Computed values

r2SCAN-D4/SMD//B3LYP-D4 gives the reaction in which HF₂⁻ cleaves the B–O bond of the borosilicate glass model fragment B(OH)₂-OSi(OH)₃ in an aqueous medium (with 3 extra explicit water molecules and 1 M etchant, via an associative route) (remark: this method missed its lab check; the change with temperature is unreliable; a lower path may exist) a log10 of the per-bond transition state theory rate in s⁻¹ at 80 °C in 1 M etchant of 7.4.
HSE predicts that a threefold-coordinated Si atom with one dangling bond and three O neighbours, near the interface between SiO₂ and Si₀.₅Ge₀.₅(001) strained to the Si lattice (3.2 Å deep in a-SiO₂, measured from interface 2) (remark: one site in one model; this method missed its lab check) has an isotropic 29Si hyperfine splitting constant of the atom bearing the most spin density, in the 0 charge state of -1135.4 MHz.
PBE0-D3(BJ)//ωB97X-D3(BJ) predicts that H⁻ formation from gaseous P(O)H₂ by electron-induced ion-pair dissociation, leaving P(O)H⁺ (remark: not checked against measurements) has a reaction threshold energy from thermochemistry at 0 K of 11.85 eV.
r2SCAN with HSE06 band edges gives antimony on the aluminum site in CuAu-ordered Ga₀.₅Al₀.₅As (atomically ordered alloy, growth limit most favourable to defect formation, antimony and aluminum chemical potentials of 0 and -1.25 eV, respectively, measured from the elements) (remark: not checked against measurements) an energy of formation for net charge +2 with the electron chemical potential at the VBM of -0.14 eV, an energy of formation for net charge +1 with the electron chemical potential at the VBM of 0.69 eV, an energy of formation for net charge 0 with the electron chemical potential at the VBM of 1.98 eV, an energy of formation for net charge -1 with the electron chemical potential at the VBM of 3.93 eV, an energy of formation for net charge -2 with the electron chemical potential at the VBM of 6.11 eV and a formation energy for EF in the middle of the band gap of 1.61 eV.
r2SCAN-D4//ωB97X-D3(BJ) gives the gas-phase dissociative ionization e⁻ + Et2S → CH3CH2SCH2CH2⁺ (rearranged) + H + 2 e⁻ (parent molecule: diethyl sulfide) (remark: not checked against measurements) a reaction threshold energy from thermochemistry at 0 K of 10.20 eV.
r2SCAN ΔSCF on r2SCAN+rVV10 geometries gives an N atom (bonded to H, C and N) of intact adsorbed 1,2,4-triazole on OH-terminated amorphous HfO₂ (6.7 OH nm⁻²) (at a coverage of 0.84/nm²) (remark: its lab check passed, but had no case like this; one small patch, and a learned potential made the glass) a N 1s core-electron binding energy (CEBE) from the adsorbate-free substrate's vacuum level on a scale anchored to one measured line of 406.42 eV.
r2SCAN+rVV10 predicts that the etch step (*O)Si(OH)3 + H2O(g) + H2O(g) → *OH + H2O(g) + Si(OH)4(g) (H2O breaking the last Si-O back bond, with a second H2O as the proton's relay; once the site has reacted with 2 H2O) on hydroxylated low-cristobalite SiO₂(101) with 4.9 non-geminal silanols per nm² (1.63 nm² surface cell) (remark: this method missed its lab check on barriers; a higher saddle may lie on the way; the saddle covers only a later part of the step; the saddle covers only part of the step) has an Ea,rev (from the adsorbed products) of 2.00 eV.
r²SCAN predicts that an O atom (bonded to 1 In, 1 Ga and 2 Zn; 3.55 Å from the defect) at an O vacancy holding one H (charge -1; as H on metal; the missing O was bonded to 2 In and 1 Ga; nearest metals Ga at 1.7 Å, In at 2.1 Å, Zn at 2.7 Å, In at 3.4 Å and Zn at 3.5 Å) in amorphous multicomponent oxide with In, Ga and Zn cations in a mole ratio of 4:2:3 (remark: such values missed their lab check; a learned potential made the glass; it may ionize in a larger cell; metals trap two of the electrons, and in HSE06 such forms are almost never as stable as charge +1; includes a lasting rearrangement of the glass) has a ¹⁷O quadrupole coupling C_Q (eQV_zz/h) of -3.25 MHz and an asymmetry ηQ of the quadrupole coupling tensor of 0.51.
HSE06 on r2SCAN geometries predicts that SiGe:Ga (F-43m, N_Ga = 7.3×10²⁰ cm⁻³, 3.12% of Si sites) (chemically ordered alloy, periodic neutral impurities, r2SCAN lattice of the undoped host, spin-orbit coupling neglected) (remark: not checked against measurements) has an Ec(L) − E_CBM in the undoped host of 0.427 eV and a doping shift ΔEL − ΔEc of the CB valley at L relative to the band edge of 0.010 eV.
RPBE on rescaled rev-vdW-DF2 geometries gives a single Al_Si defect in the first atomic layer of Ni/Si-terminated NiSi(010) (b < a < c setting) (remark: the same calculation in rev-vdW-DF2 missed its lab check on pure metals) an energy to replace one silicon atom with aluminum using the elemental solids as reservoirs of -0.18 eV and an E_segr from a like site at 5.0 Å depth to this site (negative if exothermic) of -0.15 eV.
r2SCAN+rVV10//rev-vdW-DF2 predicts that BF₂(ads) on B-precovered Mo(321) with an B areal density of 23.4 × 10^14 cm⁻² (surface cell area 1.11 nm²) (remark: the same calculation in rev-vdW-DF2 missed its lab check on clean surfaces; the layer has a lower arrangement that the search missed) has a ΔEf (vs. HF(g), BH₃(g), H₂(g)) of -3.86 eV and a change in adsorption energy relative to the clean surface (positive = weaker binding) of -0.10 eV.
HSE06 on r2SCAN geometries predicts that an H that isn't a hydroxyl's at interstitial H (charge 0; with a neutral H atom or a hole on O) in amorphous multicomponent oxide with In, Ga and Zn cations in a mole ratio of 1:2:1 (remark: a learned potential made the glass; such forms are almost never the stable ones; some sites aren't minima in HSE06; some sites ionize in HSE06) has a mean ¹H A_iso over 9 sites of 1072 MHz, an A_iso(¹H) (min. of 9 sites) of 850 MHz, a maximum isotropic hfc constant for ¹H (9 sites) of 1263 MHz and a 1σ scatter of the ¹H Fermi contact coupling over 9 sites of 125 MHz.